HSE06 at r2SCAN's lattice predicts that a Pt–S defect pair (Pt_Si–S_Si) in c-Si (charge -2, C1 symmetry) has a mean S–Si distance over 2 neighbors of the defect S atom in a 64-site cell with one k-point of 2.111 Å.